Q: What does optB86b-vdW give for the (0001) facet of Ni3Ti-type TiPt3 (slab thickness = 4.5 Å) (remark: doubtful: it includes the strain energy of another functional's geometry)?
A: The surface energy σ is 2.09 J/m².

Task: estimate the DD-r²SCANH result for potassium on the cesium site in ordered Cs0.5Rb0.5ZnP [P-3m1] (1 out of 4).
Answer: computed largest spacing between adjacent energy levels near the Fermi level 1.369 eV and computed HOMO-LUMO gap 1.369 eV

Q: What does DSH give for NaBa4B3N6 [Im-3m]?
A: The computed largest spacing between adjacent energy levels near the Fermi level is 4.123 eV and the computed HOMO-LUMO gap is 4.123 eV.

Task: estimate the HISS+SOC result for a neutral N interstitial in Ru2PtAl3 [Cmmm] (24-atom cell).
Answer: density of states within about 0.4 eV of the Fermi energy 0.107 states/eV per atom

Task: estimate the PET-OMat-S (machine-learned potential) result for ordered In0.6Ga0.4N [R3m].
Answer: formation energy per atom -0.12 eV per atom

Q: What does r²SCAN+SOC give for the (10-10) facet of Nb4V2Mo3 [P-3m1] (slab thickness = 7.8 Å)?
A: The surface energy σ is 2.84 J/m².

Task: estimate the DFT-HSE06 result for the (100) surface of TlCuBiCl6 [C2] (3.5 Å film).
Answer: computed E_gap 2.30 eV

Q: What does HISS+SOC give for the (110) facet of SrAgBi [F-43m] (slab thickness = 7.5 Å)?
A: The computed E_gap is 0.77 eV.

Q: What does HISS give for the (001) facet of AlP [P4_2/mnm] (slab thickness = 11.7 Å)?
A: The computed lowest direct bandgap is 2.935 eV.
Experimentally, bulk AlP (F-43m) has a smallest direct gap of 3.62 eV.

Q: What does DFT (LDA) give for lead on the aluminum site in P-Ti3AlC (1 out of 8)?
A: The density of states within about 0.4 eV of the Fermi energy is 0.738 states/eV per atom.

Task: estimate the DFT-r2SCAN result for W3MoSSe7 [Pm].
Answer: computed largest spacing between adjacent energy levels near the Fermi level 1.058 eV and computed HOMO-LUMO gap 1.058 eV

Task: estimate the SOGGA result for a neutral native yttrium interstitial in Y8CGe3Te4 [R-3m] (vs. pure elements, 32 atoms/cell) (remark: doubtful: it includes the strain energy of another functional's geometry).
Answer: formation enthalpy 1.34 eV

Q: What does DFT-r2SCAN give for a neutral O vacancy (site 6 of 8) in Mg3Al2GeO8 [Cm] (28-atom cell)?
A: The mean radial shift ⟨Δr⟩ of the defect's first neighbours (negative if inward) is 0.013 Å and the maximum host-atom displacement is 0.128 Å.

Task: estimate the HSEsol result for In2ZrTe3 [C2/m].
Answer: computed E_gap 0.00 eV

Q: What does LDA (VWN) give for the (001) facet of rock salt ThN [Fm-3m] (slab thickness = 15.4 Å) (remark: doubtful: it includes the strain energy of another functional's geometry)?
A: The surface energy σ is 1.47 J/m².

Q: What does MACE-MPA-0 (machine-learned potential) give for a neutral nickel-on-germanium antisite (6-fold site) in Y3Ni7Ge4 [C2/m] (vs. pure elements, 28 atoms/cell)?
A: The formation enthalpy is 1.31 eV.